Sr2OsGa [R3m] by GAM (remark: doubtful) → average electron speed at the Fermi level 3.057 10⁵ m/s
SrZn2GaSi [I4mm, No. 107] by r2SCAN → V/N 19.4 Å3/atom